* SiO2 in #62: r2SCAN density 3.959 g/cm³, mean distance to the nearest neighbour 1.763 Å, lattice constant a 8.662 Å, lattice constant b 2.670 Å, lattice constant c 4.359 Å, mean distance from the Si site to its 7 nearest neighbours 1.909 Å; vs observed: SiO2 (amorphous, fused quartz): density = 2200 kg/m³ (298 K)
* SrCuRuGe2 in #119: GAM density of states within about 0.2 eV of the Fermi level 0.692 states/eV per atom
* InGaAlN3 in #8: HSE06 (remark: doubtful) hole mass (harmonic mean over directions) 0.507 m_e
* ScCuSTe in #12: N12 volume 20.9 Å³/atom
* anti-ThCr2Si2-type Er2BiO2 in #139: PBEsol volume 19.9 Å³/atom
* MgCd2Sn2Se5 in R3m: PBEsol volume 23.5 Å³/atom
* La2PtAl3 in #166: HSE06 lowest optical phonon at the zone centre (negative if imaginary) 80.57 cm⁻¹
* NiAs-type TiS, -0.8% isotropic strain within the (10-10) plane: PBEsol lowest optical phonon at the zone centre (negative if imaginary) 258.5 cm⁻¹
* Y2O2Se in #164, ε_[11-20] = -3%, uniaxial: r2SCAN lowest optical phonon at the zone centre (negative if imaginary) 137.7 cm⁻¹, mean lattice thermal conductivity at 300 K 16.29 W/(m K), lattice thermal conductivity across the c axis at 300 K 17.37 W/(m K), lattice thermal conductivity along the c axis at 300 K 14.13 W/(m K), mean lattice thermal conductivity at 300 K with a single isotope of each element 17.06 W/(m K)
* LaAuAs in #109: SevenNet-l3i5 (machine-learned potential) lowest optical phonon at the zone centre (negative if imaginary) -40.41 cm⁻¹
* Ba2MgO3 in #164: PBEsol+D3(BJ) lowest optical phonon at the zone centre (negative if imaginary) 68.29 cm⁻¹
* TiSi4C5 in #82, +2.4% isotropic strain within the (001) plane: PBEsol (remark: without LO-TO splitting) top optical phonon 781 cm-1
* chalcopyrite CuInS2, +1% isotropic strain within the (001) plane: HSE06 computed smallest direct gap 1.247 eV, energy relative to the unstrained cell 0.939 meV/atom, mean in-plane stress, positive in tension 0.693 GPa; vs observed: unstrained CuInS2 (I-42d): band gap = 1.53 eV (bulk)
* SiTeS in #24: PET-MAD-S 1.6 (machine-learned potential) bulk modulus 24 GPa
* CrAu5 in #123: PBEsol (remark: not the ground state) energy of formation 0.10 eV/atom
* TlCdInI3Br3 in #1: r2SCAN mean electron mass 0.78 m_e